Simulation summary

[OFR2] Na4H2O2BrCl (space group Pm, No. 6): energy of mixing from Na2HOCl and Na2HOBr in the P21/m structure = 4.594 meV/atom